Simulation summary

* orthorhombic Sr7Al4Ge9 in Fmm2: r2SCAN mean atomic volume 26 A^3/atom
* monoclinic SrFeTeO6 in C2: r2SCAN+U total magnetic moment per atom 0.4 μB per atom
* orthorhombic YMg3Ga2 in Immm: r2SCAN CIELAB lightness L* 83, a* -2, CIELAB b* (+ yellow, − blue) 1, C*ab 2
* tetragonal Cs2ReBrCl5 in I4mm: r2SCAN+rVV10 electron effective mass m* 3.40 m_0
* Yb3Ir3Ga8 in Immm: r2SCAN minimum iridium–gallium bond distance d_min 2.52 angstrom, minimum ytterbium–iridium bond distance d_min 2.99 angstrom, minimum ytterbium–gallium bond distance d_min 3.00 angstrom
* orthorhombic ScHf2Ni4Ge4 in Immm: r2SCAN (remark: metallic, and in good metals electrons carry most of the heat) B/G 1.71, longitudinal sound velocity vL 5.50 km s⁻¹, speed of sound (transverse waves) 3.15 km s⁻¹, average sound velocity 3.50 km s⁻¹, Debye temperature TD 425 K, minimum lattice contribution to the thermal conductivity 1.1 W m-1 K-1
* monoclinic Na3Sc2SbSe6 in C2/m: HSE06 calculated electronic band gap 2.4 eV
* monoclinic RhPtZn4 in C2/m: r2SCAN imaginary part of the interband dielectric function at 3 eV 11, imaginary part of the interband dielectric function at 5 eV 7.4